DFT results

We ran GGA-PBE on a substitutional phosphorus impurity at the selenium site (P<sub>Se</sub>) in Pb<sub>2</sub>SSe (space group R-3m, #166) (site fraction 1/7) and found that its lattice constant a is 4.299 Å, its lattice constant c is 21.04 Å, its mean distance from the doped site to its 6 nearest neighbours is 2.927 Å and its change in volume per atom is -1.791 %. When the (010) face of ZrTiO<sub>4</sub> (space group P2<sub>1</sub>/m, #11) (3.6 Å thick film) is calculated with GGA-PBEsol, the ionization potential is 7.76 eV.